DFT results

Compound & Space group & System & Theory & Remark & V/N [A^3/atom] \\
\hline
TaCo$_{6}$Ag$_{5}$ & Cmmm & - & EAM (force field) & doubtful: it relaxed to a cell whose proportions differ from the given one's by over 8% & 14.3 \\
ZrNiSi$_{3}$ & Cmmm & pressurized to 12 GPa & HSE06 & - & 13.9 \\
Ba$_{2}$RuFeO$_{6}$ & Fm$\bar{3}$m & +0.75% uniaxial deformation along [111] & PET-OMat-S (machine-learned potential) & - & 13.3 \\
Ni$_{2}$Pt$_{2}$Al$_{5}$Si$_{3}$ & Fmm2 & - & PBEsol & - & 15.2 \\
Zn$_{3}$CuS$_{4}$ & P$\bar{4}$3m & - & SevenNet-0 (machine-learned potential) & - & 19.8 \\
C$_{2}$ClNO & P$\bar{1}$ & - & HSE06+D3 & - & 18.7 \\
Ti$_{6}$Y$_{2}$N & P$\bar{3}$m1 & - & HSE06 & - & 18.8 \\
Rh$_{2}$CoAl$_{2}$ & I4/mmm & - & PBEsol & - & 13.2 \\
Ti$_{4}$CN$_{3}$ & Cmmm & - & PET-OMAD-S (machine-learned potential) & - & 9.4 \\
Mg$_{2}$Y$_{3}$ & P4/mmm & pressurized to 6 GPa & OFR2 & - & 24.9 \\
TiNiCu$_{4}$Al$_{2}$ & Pmmm & -2% equibiaxial strain in (010) & SevenNet-0 (machine-learned potential) & doubtful: it relaxed to a cell whose proportions differ from the given one's by over 8% & 12.6 \\
Zn$_{2}$Pd$_{3}$Pt$_{3}$ & Pmmm & - & r2SCAN & - & 14.7 \\